RhO$_2$/Si(110) | DFT-r2SCAN | interface energy per unit area -7.36 J m⁻²
Al$_x$Ga$_{1-x}$Sb (x = 0.875)/InAs$_{1-x}$Sb$_x$ (x = 0.25) heterojunction, pseudomorphic on GaSb(001) | HSE06 + SOC | electron barrier from Al$_{0.875}$Ga$_{0.125}$Sb into InAs$_{0.75}$Sb$_{0.25}$ -1.308 eV | hole barrier from Al$_{0.875}$Ga$_{0.125}$Sb into InAs$_{0.75}$Sb$_{0.25}$ -0.027 eV | computed band gap E$_g$ of Al$_{0.875}$Ga$_{0.125}$Sb 1.394 eV | computed band gap E$_g$ of InAs$_{0.75}$Sb$_{0.25}$ 0.059 eV